Simulation summary

DFT-r2SCAN predicts that NpPtBaO6 (P312) has a μ0M of 0.079 T.
r2SCAN+U predicts that PuCa6O8 (Fm-3m) has a μ0M of 0.21 T.
DFT-r2SCAN gives Sc4MgAg (P4/mmm) a μ0M of 0.23 T and a degree of spin polarisation at the Fermi energy of -14 %.
DFT-r2SCAN predicts that Mg17Eu2 (P6_3/mmc) has a μ0M of 0.006 T and a degree of spin polarisation at the Fermi energy of 9 %.
r2SCAN+U gives IrRhNiO6 (P-31c) a μ0M of 0.25 T and a degree of spin polarisation at the Fermi energy of -98 %.
r2SCAN+U gives IrPuCsO6 (C2/m) a μ0M of 0.056 T and a degree of spin polarisation at the Fermi energy of 17 %.
r2SCAN+U predicts that Cr2TiO5 (Cmcm) has a μ0M of 0.79 T.
DFT-r2SCAN gives Ga3RhSc2 (P6_3/mmc) a μ0M of 0.036 T and a degree of spin polarisation at the Fermi energy of 31 %.
r2SCAN+U+rVV10 gives FeYCsCl6 (C2) a μ0M of 0.16 T.
r2SCAN+rVV10 gives C12H28Cl2CuN4O10 (P-1) a μ0M of 0.025 T.
r2SCAN+rVV10 gives kagome metal V3KSb5 a μ0M of 0.023 T and a degree of spin polarisation at the Fermi energy of 32 %.
DFT-r2SCAN gives RhFe2Si (P4mm) a μ0M of 1.24 T and a degree of spin polarisation at the Fermi energy of 39 %.
r2SCAN+U predicts that Ga2UBr6 (P21/c) has a μ0M of 0.074 T.
DFT-r2SCAN gives Pt6Fe5W (Cmmm) a μ0M of 1.11 T and a degree of spin polarisation at the Fermi energy of -19 %.
r2SCAN+U+rVV10 gives VCs2IBr5 (I4mm) a μ0M of 0.038 T.
DFT-r2SCAN gives La6GeSi2 (Immm) a μ0M of 0.056 T and a degree of spin polarisation at the Fermi energy of 24 %.
r2SCAN+U gives CoMgCaF6 (P-31c) a μ0M of 0.30 T.
DFT-r2SCAN predicts that IrMn2Cr (P4/mmm) has a μ0M of 0.95 T and a degree of spin polarisation at the Fermi energy of 38 %.
r2SCAN+rVV10 predicts that MnCs2Se3 (Cmcm) has a μ0M of 0.18 T and a degree of spin polarisation at the Fermi energy of 100 %.
DFT-r2SCAN gives Rh3Ru2FeTi2B2 (Pbam) a μ0M of 0.42 T and a degree of spin polarisation at the Fermi energy of 33 %. As measured, Rh3Ru2FeTi2B2 (P4/mbm) has a saturation moment per atom of 0.22 μB (5 K, at 7 T).
r2SCAN+rVV10 predicts that SnEuCs2Cl6 (Fm-3m) has a μ0M of 0.24 T.
r2SCAN+U+rVV10 gives Mn2PbRbCl8 (P-3) a μ0M of 0.31 T.
DFT-r2SCAN gives GaPd2Y5 (I4/mcm) a μ0M of 0.039 T and a degree of spin polarisation at the Fermi energy of -1 %.
DFT-r2SCAN predicts that CuFeZrSc (F-43m) has a μ0M of 0.088 T and a degree of spin polarisation at the Fermi energy of -33 %.